DFT results

PBEsol+D3(BJ) gives a Se substitutional on Cl (Se_Cl) in beta-MgCl2 (space group P-3m1) (under +1% of biaxial strain in the (0001) plane, 1 in 36) (remark: doubtful: it includes the strain energy of another functional's geometry) a substitution energy of 3.41 eV.
PBE+D3(BJ) gives Sb substituting for Se in Mg2SnZn3S3Se3 (space group P31m) (1 in 9) (remark: doubtful: it includes the strain energy of another functional's geometry) a substitution energy of 2.16 eV.